Simulation summary

silicon, In$_{Si}$–Fe$_{i}$ pair, charge 0, spin 3/2, about C2v symmetry, nucleus: Si with 3 Si at 2.33 to 2.34 Å, 1 Fe at 2.45 Å and 1 In at 2.62 Å, 2.45 Å from the atom with the most spin, mean of 2 alike by HSE (remark: the isotropic part lacks core polarization) → ²⁹Si Fermi contact term 0.79 MHz, ²⁹Si anisotropic hyperfine parameter b (with A∥ = a + 2b) -1.59 MHz